First-principles data

the B2 AlRu(110) surface (slab thickness = 10.5 Å) was studied in DFT-PBE, where its DOS near E$_F$ (about ±0.2 eV) equals 0.936 states/eV per atom. Within DFT-PBE, the D022-Ga$_3$Ti(100) surface (I4/mmm) (slab thickness = 9.5 Å) is found to have a DOS near E$_F$ (about ±0.2 eV) of 0.733 states/eV per atom. the tetragonal Al$_2$CoRu(110) surface (P4/mmm) (slab thickness = 8.2 Å) was studied in DFT-PBEsol, where its DOS near E$_F$ (about ±0.2 eV) equals 0.948 states/eV per atom. Within DFT-PBEsol, the hexagonal ordered Si$_{0.5}$Sn$_{0.5}$(11$\bar{2}$0) surface (P6$_3$/mmc) (slab thickness = 3.8 Å) is found to have a DOS near E$_F$ (about ±0.2 eV) of 0.626 states/eV per atom. the cubic ReTe$_2$(001) surface (Pa$\bar{3}$) (slab thickness = 13.1 Å) was studied in DFT-PBEsol, where its DOS near E$_F$ (about ±0.2 eV) equals 0.613 states/eV per atom. alpha-Sn (Fd$\bar{3}$m) was studied in r2SCAN+rVV10, where its DOS near E$_F$ (about ±0.2 eV) equals 0.032 states/eV per atom. Within r2SCAN+rVV10, a sheet of monoclinic PtTaHfSe$_6$ (Cm) (2 ML) (remark: doubtful) is found to have a DOS near E$_F$ (about ±0.2 eV) of 0.408 states/eV per atom. Within DFT (r2SCAN), the (010) surface of MnP-type PdSi (Pnma) (5.2 Å film) is found to have a DOS near E$_F$ (about ±0.2 eV) of 0.387 states/eV per atom.